First-principles data

We ran MACE-MPA-0 (machine-learned potential) on a (11-20) slab of CdInAlO4 [R3m, #160] (film thickness 5.0 Å) and found that its surface energy per unit area is 0.9 J m⁻².